First-principles data

* ReNa2IBr5, sheet: r2SCAN (remark: doubtful: it includes the strain energy of another functional's geometry) energy of mixing from Na2ReI6 and Na2ReBr6 as such sheets 1.662 meV/atom